First-principles data

Compound & Space group & System & experiment & Method & Remark & Result \\
\hline
antiferroelectric NaCN & - & - & NaCN (Fm-3m): formation enthalpy = -89.79 kJ/mol, or -0.3102 eV/atom (298 K) & PET-MAD-S 1.6 (machine-learned potential) & - & formation energy -0.3 eV per atom \\
Y6Sb2As3Te & P-1 & neutral Te interstitial, 36-atom cell, from the pure elements & - & BEEF-vdW & doubtful: it includes the strain energy of another functional's geometry & formation energy 3.2 eV \\
hexagonal TaW2MoSe8 & P-6m2, #187 & - & - & GFN1-xTB (tight binding) & doubtful: it relaxed to a cell whose proportions differ from the given one's by over 8% & density of states within about 0.4 eV of the Fermi level 0.313 states/eV per atom \\
rhombohedral Cd2HfSnO6 & R3, #146 & neutral oxygen monovacancy (V_O) (site 2 of 2), 30 atoms/cell & - & DD-r2SCANH & doubtful: a label or description may not fit the structure that was computed & calculated widest gap near the Fermi level 3.014 eV; calculated gap between filled and empty levels 3.014 eV \\
Mo6PtGa & Pm-3 & - & - & BEEF-vdW & - & density of states within about 0.4 eV of the Fermi level 0.738 states/eV per atom \\
trigonal TaMoSe2Te2 & P3m1, #156 & arsenic substitutional on tellurium (As_Te) (site 1 of 4), on 1 of 12 sublattice sites & - & HSE06 & doubtful & net spin moment of the cell 5.968 μB; largest spin moment on one atom 0.605 μB \\
chalcopyrite CuAlSe2 & - & mercury substitutional on aluminum (Hg_Al), on 1 of 8 sublattice sites & - & PET-OMAD-S (machine-learned potential) & - & substitution energy 1.7 eV \\
cubic GdHg & Pm-3m, #221 & (110)-oriented surface, 10.4 Å slab & - & r²SCAN & - & surface energy 0.9 J/m² \\